First-principles data

Task: estimate the rev-vdW-DF2//r2SCAN+rVV10 result for the ligand transfer F* + Ti(NMe2)4 → NMe2* + TiF(NMe2)3, which hands NMe2 to a top Li atom (originally bonded to 5 F) on (100) LiF surface (1.18 nm² cell) (remark: r2SCAN+rVV10 missed its lab check on barriers; a higher saddle may lie on the way; a lower path may exist; the saddle may be that of another motion).
Answer: overall barrier including desorption (largest rise from any state to a later one) 2.06 eV

Task: estimate the rev-vdW-DF2 result for nitrogen in-diffusion at Ti(0001) (1.9 N atoms/nm², from its most stable site up to 2.15 Å deep to that 2.15 to 4.3 Å deep) (remark: this method missed its lab check; magnetic, but relaxed without spin).
Answer: zero-point-exclusive overall barrier height 1.59 eV, ZPE correction to E_a -0.04 eV and pre-exponential factor at 300 °C 1e+13 s⁻¹

Q: What does r2SCAN+rVV10 on rescaled rev-vdW-DF2 geometries give for penetration of atomic nitrogen into the silicon-terminated (011) surface of IrSi (axes b < a < c, the most weakly bound atom of an adsorbed layer of 5.1 N atoms/nm² (4 per cell), with the others left on the surface, from its most stable site up to 2.15 Å deep to that 2.15 to 4.3 Å deep) (remark: not checked against measurements; the layer reconstructs the surface, and other reconstructions may be lower; a whole plane shifted sideways, so it may depend on the slab's size; metastable, as a structure with another adatom moved lies lower)?
A: The zero-point-exclusive overall barrier height is 1.86 eV.

Task: estimate the HSE06-D3(BJ)//r2SCAN+rVV10 result for the etch step *Hf + *OH + HF(g) + HF(g) → *Hf-F + HF(g) + H2O(g) (HF turning OH into H2O, with a second HF as the proton's relay) on hydroxylated m-HfO2(001) (7.6 bridging OH nm⁻²) (1.06 nm² cell) (remark: not checked against measurements; a better way to the gas may need less; no saddle was found; the barrier from the intact adsorbed state is unknown).
Answer: overall barrier including desorption (largest rise from any state to a later one) 1.83 eV

Task: estimate the HSE06-D3(BJ)//r2SCAN+rVV10 result for the etch step (*O)2SiF2 + HF(g) + NH3(g) → (*O)SiF3 + *OH + NH3(g) (HF breaking the Si-O back bond, with NH3 as the proton's relay) on hydroxylated α-quartz SiO2(0001) with 9.7 geminal silanols per nm² (1.44 nm² cell) (remark: r2SCAN+rVV10 missed its lab check on barriers; a barrierless path may exist; a better way to the gas may need less; a higher saddle may lie on the way; the saddle covers only a later part of the step).
Answer: overall barrier including desorption (largest rise from any state to a later one) 1.58 eV

Q: What does RPBE on rescaled rev-vdW-DF2 geometries give for hydrogen in-diffusion at Mo(111) (the most weakly bound atom of an adsorbed layer of 15.5 H atoms/nm² (8 per cell), with the others left on the surface, from its most stable site up to 2.15 Å deep to that 2.15 to 4.3 Å deep) (remark: not checked against measurements; the saddle leads to a state with another adatom moved)?
A: The zero-point-exclusive overall barrier height is 0.31 eV.

Task: estimate the ωB97M-V//r2SCAN+rVV10 result for the ligand transfer F* + BBr3 → Br* + BFBr2, which hands Br to a top Sc atom (originally bonded to 5 F) on (100) ScF3 at the fivefold site (1.62 nm² cell) (remark: r2SCAN+rVV10 missed its lab check on barriers; a higher saddle may lie on the way; a lower path may exist; a more strongly bound state lies off this path; the saddle covers only a later part of the step).
Answer: overall barrier including desorption (largest rise from any state to a later one) 1.46 eV

Q: What does RPBE//r2SCAN+rVV10 give for the ligand transfer F* + In(CH3)3 → CH3* + InF(CH3)2, which hands CH3 to a top Zr atom (originally bonded to 5 F and 3 O) on m-ZrO2(-111) fluorinated to 18.0 F per nm² (1.33 nm² cell) (remark: r2SCAN+rVV10 missed its lab check on barriers; a lower path may exist; a more strongly bound state lies off this path; the starting site has a lower form; the surface is metastable, as it has a lower form)?
A: The overall barrier including desorption (largest rise from any state to a later one) is 1.09 eV.